First-principles data

a-InZnO (In:Zn = 5:1), In atom (bonded to 6 O; 2.67 Å from the defect) at an O vacancy holding two H (charge +2; as one H on metal and a hydroxyl; the missing O was bonded to 3 In; nearest metals In at 2.0 Å, In at 2.3 Å, In at 2.7 Å, Zn at 2.8 Å and In at 3.5 Å) / DFT (r2SCAN) (remark: not checked against measurements; a learned potential made the glass; without the cell's charged background, about 0.2 eV higher per unit of positive charge; with the core hole its sign may differ) / In 1s BE shift (initial state only) vs. mean In BE of the defect-free film 0.63 eV / initial-state indium 1s core-electron binding energy minus that of the same atom without the defect 0.68 eV